O-site N near the a-HfO2/a-InGaZn4O7 interface, interface 2, depth 1.7 Å into a-HfO2, 3 hafnium neighbors by TASK (remark: one site in one model; a metastable level in HSE06; the same calculation in HSE06 missed its lab check) -> +1/0 CTL referenced to the VBM of amorphous InGaZn4O7 1.56 eV
an O vacancy with added S near the interface of amorphous Al2O3 on amorphous InGaZn4O7, 0.2 Å into the amorphous Al2O3 from interface 1 by TASK (remark: one site in one model; a metastable level in HSE06; the passivant doesn't stay bonded at the defect; includes a wider rearrangement of the stack; the same calculation in HSE06 missed its lab check) -> +6/+4 CTL referenced to the VBM of amorphous InGaZn4O7 0.91 eV